DFT results

HSE06 on r²SCAN geometries predicts that a Zn atom (bonded to 4 O; 2.58 Å from the defect) at interstitial H (charge +1; as a hydroxyl; nearest metals Zn at 2.5 Å, Ga at 2.6 Å, Zn at 2.6 Å, In at 2.6 Å and In at 2.8 Å) in low-density a-InGaZnO4 (ρ = 4.75 g/cm³) (remark: such values missed their lab check; a learned potential made the glass; the sign means little, as η is near 1) has a ⁶⁷Zn NMR quadrupolar coupling parameter C_Q of 15.6 MHz.